Computed values

Al2NiNb [I-4m2] by DFT (PBE) → calculated band gap 0.00 eV
TaNbO5 [Cm], +4.5% shear strain between [100] and [010] by DFT (PBE) → calculated band gap 2.19 eV
CuBi [P63/mmc] by DFT (PBE) → calculated band gap 0.00 eV; vs experiment: band gap 0 eV (NiAs type, a metal, no gap)
Al3As2Sb [I-4m2], constrained to the Ga3As2Sb lattice by DFT (PBEsol) → calculated band gap 1.05 eV
t-HfO2, +3% shear deformation between [001] and [100] by HSE06@PBE → calculated band gap 6.49 eV; vs experiment: unstrained HfO2 (amorphous): band gap 5.7 eV (electron energy loss spectroscopy)
Zr2HfGeO8 [Amm2] by DFT-LDA → calculated band gap 2.52 eV
Y2Si2O7 [P21/m], ε_[100] = +2%, uniaxial by revPBE → calculated band gap 5.46 eV
AgCl [P63mc] by GW (G₀W₀@LDA) → calculated band gap 2.94 eV; vs experiment: AgCl (phase not stated): band gap 3.2 eV (50 K)
CaCdGeP2 [P63mc], +2% uniaxial strain along [11-20], other dimensions held by DFT-LDA → calculated band gap 0.00 eV
Al2BiLaO6 [R32] by PBEsol+U → calculated band gap 2.60 eV
Y2GaInN4 [P-42m] by PBE0@PBE → calculated band gap 2.22 eV
SnGeSeTe, nanosheet by HSE06@PBE (remark: doubtful: the step to a band edge, which was taken from another method's bands, may not hold here) → calculated band gap 0.88 eV
GaV6Si [Pm-3] by LAK → calculated band gap 0.00 eV
BiScNa2Sb [P4/nmm], under an applied pressure of 1.5 GPa by DFT-LDA → calculated band gap 0.00 eV
Y2O3 [P-421c] by HSE06@PBE → calculated band gap 4.94 eV; vs experiment: Y2O3 (Ia-3): band gap 5.6 eV (approximate)
zinc-blende AlP by DFT (PBEsol) → calculated band gap 1.49 eV; vs experiment: band gap 2.5 eV (300 K)